With r²SCAN, we obtain for Cu substituting for W at the (211) twin boundary in C11b WSi2 (most stable site, one solute atom per 0.85 nm²) a shortest Cu-Si distance from the solute of 2.45 Å, a shortest Cu-W distance from the solute of 2.88 Å, a Bader charge of the Cu solute of -0.04 e and a Voronoi volume of the Cu solute of 14.7 Å³.